* rhombohedral Co₄FeGa₂V (space group #166): r2SCAN average volume per atom 12 Å^3/atom
* triclinic AgF₆Rh (space group #2): r2SCAN density of states effective mass for electrons 3.6 mₑ, NC (300 K) 1.7e+20 cm⁻³, gap to the next-higher conduction band in the same spin channel 0.05 eV, separation between Ec↑ and Ec↓ 2.11 eV, effective mass (holes) 2.6 mₑ, hole DOS effective mass 3.5 mₑ
* tetragonal NiPdPtTa (space group #119): r2SCAN L* 79, CIELAB a* -1, yellowness (b*) -1, C* (CIELAB color) 1
* monoclinic CFe₂Ge₂YZr (space group #8): r2SCAN mean atoms-in-molecules (AIM) basin volume for Y 14.3 Å³, mean atoms-in-molecules (AIM) basin volume for Zr 14.4 Å³, mean atoms-in-molecules (AIM) basin volume for Fe 12.5 Å³, mean atoms-in-molecules (AIM) basin volume for Ge 21.1 Å³, mean atoms-in-molecules (AIM) basin volume for C 13.6 Å³